Calculations on the Pt_n cluster (n = 4) on a clean wurtzite ZnO(10-10) slab (lowest total energy among the structures sampled, no cluster-surface reaction) with rev-vdW-DF2 (remark: the same calculation in r2SCAN+rVV10 missed its lab check; the intact adatom is only metastable; rests on an intact structure that is metastable against reacting with the surface; the flat form isn't level) yield an energy per atom to break the cluster up completely into isolated adatoms on the surface of 1.17 eV and a ΔE for detaching one adatom to infinite separation on the surface of 1.58 eV. Calculations on substitutional Sr on the Ga site (Sr_Ga) in monoclinic Ga2O3 (Ga sublattice position coordinated by 6 O atoms, mean separation 2.00 Å, total spin magnetization 1 μB (charge state +2), 2 μB (charge state +1)) with DD-r2SCAN (remark: the same atoms are lower as another defect; the spin is unsure; may be a broken-symmetry spin state; such values missed their lab check) yield a Franck–Condon energy E_FC in final charge state +2, from the ground-state geometry of initial charge state +1 of 1.15 eV, a Huang–Rhys factor in charge state +2, starting from the geometry of charge state +1 of 29, an effective harmonic phonon energy of the q = +2 potential energy curve in the +2/+1 configuration coordinate diagram of 34 meV, a Franck–Condon energy E_FC in final charge state +1, from the ground-state geometry of initial charge state +2 of 1.39 eV, a Huang–Rhys factor in charge state +1, starting from the geometry of charge state +2 of 32 and an effective harmonic phonon energy of the q = +1 potential energy curve in the +2/+1 configuration coordinate diagram of 39 meV. Calculations on P at an interstitial site (P_i) in cubic Ni3Si [Pm-3m, No. 221] (at 1 bar P2, assuming no compound formation) with PBEsol on rescaled r2SCAN geometries (remark: not checked against measurements; the small cell strains the interstitial, raising its energy) yield a log₁₀ solubility of P (P/host atomic ratio) at 100 °C of -27.4, a log₁₀ solubility of P (P/host atomic ratio) at 400 °C of -17.1 and a log₁₀ solubility of P (P/host atomic ratio) at 800 °C of -12.2. With harmonic transition-state theory on rev-vdW-DF2, we obtain for the reaction ZrCp2Cl* + Al(CH3)3Cl* → Zr(CH3)Cp2Cl* + Al(CH3)2Cl* on Al-terminated D023-ZrAl3(110) (remark: this method missed its lab check on barriers; only an estimate, as no saddle converged) a log10 of the backward rate constant in site⁻¹ s⁻¹ at 300 °C and unit coverages of 2.6. With r2SCAN+rVV10, we obtain for the reaction O-Mg(C5H5)* + H2O2 → O-Mg(OOH)* + CpH (co-reactant's ligand exchange; following O-H* + MgCp2 → O-Mg(C5H5)* + CpH; the grafted Mg is bonded to one O and one OH of the surface) on (101) surface of α-cristobalite SiO2 with 4.9 Q³ silanols per nm² (in-plane supercell area of 1.63 nm²) (remark: this method missed its lab check on barriers; a lower path may exist) a ΔE‡ relative to the adsorbed reactants of 0.44 eV, a transition state energy E_TS referenced to the non-interacting reactants of -0.53 eV, an E(TS) − E(adsorbed products) of 0.45 eV and an overall ΔE‡ including the desorption step (greatest rise from any state to any that follows it) of 0.74 eV. With HSE06, we obtain for a substitutional Ta dopant (Ta_Ge) in diamond-cubic Ge [Fd-3m, No. 227] (net charge +1, off-centre Ta in the optimised geometry, akin to an interstitial with an adjacent vacancy) (remark: from a small supercell, whose images affect the defect strongly) a Ta self-force constant along the softest principal axis of 12.0 eV/Å², an intermediate principal value of the onsite force-constant tensor Φ_ii of the tantalum atom of 14.3 eV/Å² and an on-site spring constant k_max of tantalum in the direction of greatest stiffness of 16.5 eV/Å². Calculations on the band of the bend of CH bonded to two C and Ru (mixed with the C-C stretch of CH bonded to two C and Ru; the 3rd highest in wavenumber of 6 such; 2 modes per cell) at the reacting site after the step O-H* + RuCp2 → O-Ru(C5H5)* + CpH on hydroxylated m-HfO2(-111) (2.3 terminal OH and 2.3 μ-OH per nm²) (in-plane cell area of 1.3 nm²) with rev-vdW-DF2 (remark: such values missed their lab check in r2SCAN+rVV10; the product may have lower forms) yield an intensity-weighted centroid of the harmonic frequencies of 1035 cm-1. Calculations on regular Si-O bond near the a-HfO2/a-SiO2 interface (1.3 Å into the amorphous SiO2 from interface 1, total charge 0, reaction: among the atoms of Si-O + HCl, a step that breaks Cl-H and forms O-H and Si-Cl) with r²SCAN (remark: one path at one site in one model; a more direct path may be much lower; the climb out of an intermediate well exceeds this barrier; more than one step, with one saddle converged; not checked against measurements) yield an activation energy of the reverse reaction of 0.18 eV. Calculations on an O atom (bonded to 3 Ga; to 1 In and 3 Ga without the defect; 3.97 Å from the defect) at an O vacancy holding one H (charge -1; as H on metal; the missing O was bonded to 1 In, 1 Ga and 1 Zn; nearest metals Ga at 1.5 Å, In at 1.8 Å, Zn at 2.3 Å, In at 3.4 Å and Ga at 3.6 Å) in amorphous InGaZnO_x (In/Ga/Zn molar ratio 1/4/1) with r²SCAN (remark: such values missed their lab check; a learned potential made the glass; metals trap two of the electrons, and in HSE06 such forms are almost never as stable as charge +1) yield a ¹⁷O quadrupolar coupling constant C_Q of 4.27 MHz and an asymmetry parameter η of the electric field gradient tensor of 0.07. Calculations on a pair made of substitutional Zn on the Ga site and H at an interstitial site (Zn_Ga–H_i) in zincblende GaP [F-43m, No. 216] (charge -1, spin 1/2, about Cs symmetry, nucleus: P with 1 H at 1.51 Å, 3 Ga at 2.34 to 2.58 Å and 1 Zn at 2.42 Å, 2.58 Å from the atom with the most spin) with PBEsol on HSE06 geometries (remark: this charge is never the stable one) yield a net spin within the atom's Voronoi cell of 0.099 electrons. Calculations on the gas-phase reaction between RuOF4 and SiH4 yielding the addition product RuH(SiH3O)F4 with ωB97X-D3(BJ) (remark: spin-contaminated; a species has a lower, rearranged form) yield a partial charge on the product's ruthenium atom (Hirshfeld scheme) of 0.80 e and a partial charge on the product's silicon atom (Hirshfeld scheme) of 0.42 e. With LAK on r2SCAN geometries, we obtain for a Zn atom (bonded to 4 O; 3.40 Å from the defect) at interstitial H (charge -1; as H on metal; nearest metals Ga at 1.6 Å, Zn at 1.8 Å, Ga at 3.0 Å, Ga at 3.1 Å and Ga at 3.2 Å) in a-Ga-Zn-O (cation ratio Ga:Zn = 2:1) (remark: such values missed their lab check; a learned potential made the glass; usually not the lowest form at this charge; includes a lasting rearrangement of the glass) a C_Q (e²qQ/h) of ⁶⁷Zn of -34.9 MHz. With HSE06, we obtain for substitutional Co on the Zn site (Co_Zn) in cubic ZnTe [F-43m, No. 216] (overall spin moment 3 μB when the defect charge is 0, 2 μB when it is -1) a generalized coordinate change ΔQ, charge states 0/-1 of 2.83 amu^½ Å and a largest atomic displacement between the 0 and -1 charge states of 0.14 angstrom. Calculations on silicon atom replacing selenium in a free-standing 1T-ZrSe2 monolayer with r2SCAN+rVV10 (remark: depends on the cell's size; such values missed their lab check) yield a (1+/0) CTL above the VBM of 0.70 eV, a (1+/0) CTL below the CBM of 0.15 eV and an ε(+1/0) vs. vacuum of -5.29 eV. With binary-encounter-Bethe (BEB) theory on G0W0 levels//ωB97X-D3(BJ), we obtain for gaseous GeH3(hmds) (name: (bis(trimethylsilyl)amino)germane) (remark: not checked against measurements) a rate coefficient for ionization by electron impact (Maxwell–Boltzmann distribution, k_BT_e = 2 eV) of 7.4e-16 m³/s, a rate coefficient for ionization by electron impact (Maxwell–Boltzmann distribution, k_BT_e = 3 eV) of 6.5e-15 m³/s, a rate coefficient for ionization by electron impact (Maxwell–Boltzmann distribution, k_BT_e = 5 eV) of 4.5e-14 m³/s and a rate coefficient for ionization by electron impact (Maxwell–Boltzmann distribution, k_BT_e = 10 eV) of 2.4e-13 m³/s. With r2SCAN+rVV10//rev-vdW-DF2, we obtain for a Si3H8 adsorbate on Si-terminated CoSi2(111) bearing 5.4 Co atoms nm⁻² (in-plane cell area 1.12 nm²) (remark: the same calculation in rev-vdW-DF2 missed its lab check on clean surfaces; may include the slab's own magnetism; a pose with a barely broken bond is lower; an adsorbed state may be short-lived; it may split as it lands; it binds differently on the clean surface) a ΔΔE_ads vs. clean surface (positive = weaker binding) of -2.66 eV. Calculations on MoO2I2* → MoOI2* + O* on Mo(110) precovered with 10.7 H/nm² (in-plane cell area 1.12 nm²) with r2SCAN+rVV10//rev-vdW-DF2 (remark: the same calculation in rev-vdW-DF2 missed its lab check on clean surfaces' barriers; it may split as it lands) yield an activation energy from the adsorbed reactant of 0.21 eV. With PW6B95-D3(BJ)//ωB97X-D3(BJ), we obtain for the reactant complex of the gas-phase reaction HfCp2Cl2 + Si(OSiH3)3 → HfCp2Cl + SiCl(OSiH3)3 (doublet; second reactant: a molecular model of an E′ centre, which is a threefold Si with an unpaired electron; surface modeled: silica) (remark: not checked against measurements; strong spin-orbit coupling is left out) an enthalpy change from the free reactants at 298 K of -54.3 kJ/mol. With r²SCAN, we obtain for a pair made of substitutional B on the Ga site and substitutional Fe on the Ga site (B_Ga–Fe_Ga) in wurtzite GaN [P63mc, No. 186] (charge 0, C1 symmetry, local vibrational mode: the 5th highest of 7, in a phonon gap) (remark: its lab check passed, but had no case like this) an isotopic shift Δν in the harmonic approximation (¹⁰B relative to ¹¹B at the B atom of the defect) of 4.3 cm-1. Calculations on gaseous GeCl3(OSiMe3) (name: trichloro(trimethylsiloxy)germane) with binary-encounter-Bethe (BEB) theory on G0W0 levels//ωB97X-D3(BJ) (remark: this method missed its lab check) yield a total electron ionization (EI) cross-section maximum of 26.8 Å². Calculations on gaseous GaCl2(NiPr2) (name: dichloro(diisopropylamido)gallium) with binary-encounter-Bethe (BEB) theory on G0W0 levels//ωB97X-D3(BJ) (remark: not checked against measurements) yield an electron-impact total ionization cross section (TICS) at 10 eV of 0.175 Å², an electron-impact total ionization cross section (TICS) at 12 eV of 0.623 Å², an electron-impact total ionization cross section (TICS) at 15 eV of 3.57 Å², an electron-impact total ionization cross section (TICS) at 20 eV of 10.3 Å², an electron-impact total ionization cross section (TICS) at 30 eV of 19.6 Å² and an electron-impact total ionization cross section (TICS) at 50 eV of 27.2 Å². Calculations on the surface reaction CHCNH* → CHCN* + H* over θ-CuAl2(101) (Al/Cu termination) with harmonic transition-state theory on rev-vdW-DF2 (remark: this method missed its lab check on barriers) yield a decadic logarithm of the forward rate coefficient in s⁻¹ at 200 °C of 3.1, a decadic logarithm of the forward rate coefficient in s⁻¹ at 300 °C of 5.0, a decadic logarithm of the forward rate coefficient in s⁻¹ at 400 °C of 6.4 and a log10 of the backward rate constant in site⁻¹ s⁻¹ at 300 °C and unit coverages of 1.5. Calculations on the ligand transfer F* + Hhfac → hfac* + HF, which hands hfac to a top Ca atom (originally bonded to 7 F) on CaF2(111) slab (surface area of 1.52 nm² per cell) with r2SCAN+rVV10 (remark: this method missed its lab check on barriers; a lower path may exist; no saddle was found) yield a reaction barrier with respect to the adsorbed reactant of 1.05 eV. Calculations on 14.9 HCl nm⁻² on initially bare 4H-SiC(11-20) (surface area of 1.07 nm² per cell) with HSE06//r2SCAN+rVV10 (remark: a rebuilt layer, which a real surface needn't reach; r2SCAN+rVV10 missed its lab check on level shifts) yield an E_vac(modified) − E_vac(unmodified), each relative to the potential deep in the slab of 1.00 eV. Calculations on a Cl atom (bonded to Ti, and to Co of the surface; one of 2 alike) of intact adsorbed TiCl4 on adsorbate-free Co(0001) (coverage 1.19 × 10¹⁴ cm⁻²) with PBEsol ΔSCF on r2SCAN+rVV10 geometries (remark: not checked against measurements) yield a Cl 2p3/2 binding energy shift relative to Cl bonded to Ti in gas-phase TiCl4 (work function of the adsorbate-free surface added) of -2.51 eV. Calculations on the dissociation of adsorbed HCOOH into adsorbed HCOO and H on PF3-precovered Rh(111) (3.0 PF3 per nm²) (in-plane cell area 1.01 nm²) with optB88-vdW//rev-vdW-DF2 (remark: the same calculation in rev-vdW-DF2 missed its lab check on clean surfaces' barriers) yield an activation energy from the adsorbed reactant of 0.46 eV and an E_a,rev (from separately adsorbed products) of 1.03 eV. With PBE0-D3(BJ)//ωB97X-D3(BJ), we obtain for PtF6 + SiH3N(CH3)2 → Pt(N(CH3)2)F5 + SiH3F (ligand exchange, gas phase) (remark: not checked against measurements; spin-contaminated; a species has a lower, rearranged form; strong spin-orbit coupling is left out) a reaction enthalpy ΔH_r (298 K) of -379.8 kJ/mol. Calculations on the abstraction reaction RuH2(PF3)4 + OH → RuH(PF3)4 + H2O in the gas phase with r2SCAN-D4//ωB97X-D3(BJ) (remark: the same calculation in ωB97M-V missed its lab check on transition metals' reaction enthalpies) yield a reaction enthalpy ΔH_r (298 K) of -165.3 kJ/mol. Calculations on a pair made of substitutional Cl on the O site and substitutional La on the Zr site (Cl_O–La_Zr) in monoclinic ZrO2 [P21/c, No. 14] (charge -1, spin 1/2, on the O site with 3 Zr at a mean 2.09 Å, about C1 symmetry, nucleus: Cl with 2 Zr at 2.46 to 2.49 Å, 2 O at 2.60 to 2.67 Å and 1 La at 2.78 Å, part of the defect, 2.49 Å from the atom with the most spin) with HSE06 (remark: the isotropic part lacks core polarization; in a test radical the isotropic part was over 25% off the all-electron value) yield a ³⁵Cl isotropic hyperfine coupling constant of -2.56 MHz and a ³⁵Cl dipolar hyperfine constant T (A∥ = a_iso + 2T) of -0.38 MHz. Calculations on a slab model of the orthorhombic Pca21 Hf0.5Zr0.5O2 (100) surface (free-standing, 6 cation layers) (P_s along c, interleaved Hf and Zr atomic layers, double-sided NH3 adsorption, 2 per side per 26 Å² cell) with HSE06 on r2SCAN+rVV10 geometries (remark: not checked against measurements; the bare film is only metastable) yield an E_ads per NH3 on the clean slab (negative if exothermic) of -0.680 eV. With r2SCAN+rVV10, we obtain for Al dopant on the Hf site at the 180° (010) domain wall in orthorhombic Pca2_1 HfO2 (tetragonal pattern maintained, polar layers aligned, -1% biaxial strain orthogonal to the polar axis, defect charge q = -1, located at (0, 0, 0) of the non-polar parent cell, one defect per 53 Å² of wall) (remark: not checked against measurements; the wall slides freely from some places; the wall is held partway through a step, so it depends on the defects' spacing; uncorrected for its images' field, which can attract the wall) a defect binding energy at the domain wall, where positive values favour binding of 0.239 eV. Calculations on substitutional Ti on the Zn site (Ti_Zn) in tetragonal ordered Mg0.5Zn0.5Se [P-4m2, No. 115] (chemically ordered alloy) with DD-RSH-CAM yield a Ti–Se nearest-neighbour bond length for charge +2 of 2.39 angstrom, a titanium displacement from the lattice site in the +2 charge state of 0.01 angstrom, a Ti–Se nearest-neighbour bond length for charge 0 of 2.59 angstrom and a titanium displacement from the lattice site in the 0 charge state of 0.00 angstrom.